First-principles data

Compound & Symmetry & Case & Method & Result \\
\hline
Au$_6$In$_5$ & C2/m, No. 12 & under uniaxial strain of -4.5% in the [100] direction & HSE06 & D(E) averaged from about 0.4 eV below to about 0.4 eV above E$_F$ 0.282 states/eV per atom; strain energy 10.39 meV atom⁻¹; uniaxial tensile stress (negative in compression) -3.351 GPa \\
Co$_3$Mo & R$\bar{3}$m, No. 166 & - & BEEF-vdW & D(E) averaged from about 0.4 eV below to about 0.4 eV above E$_F$ 0.936 states/eV per atom; electron spin polarization in an energy window around E$_F$ -5.39 %; highest spin magnetic moment among all atomic sites 0.481 Bohr magnetons \\